Computed values

Within r²SCAN, Fe19Ge12 (C2) is found to have a partial DOS of Fe 3d states at E_F per eV and Fe atom of 0.61, a partial DOS of Ge 4s states at E_F per eV and Ge atom of 0.051 and a partial DOS of Ge 4p states at E_F per eV and Ge atom of 0.23.
Within r²SCAN, hexagonal InZr4C2Sb (P-6m2, #187) is found to have a partial DOS of Zr 4d states at E_F per eV and Zr atom of 0.45, a partial DOS of In 5s states at E_F per eV and In atom of 0.025, a partial DOS of In 5p states at E_F per eV and In atom of 0.14, a partial DOS of C 2p states at E_F per eV and C atom of 0.061, a partial DOS of Sb 5s states at E_F per eV and Sb atom of 0.017 and a partial DOS of Sb 5p states at E_F per eV and Sb atom of 0.54.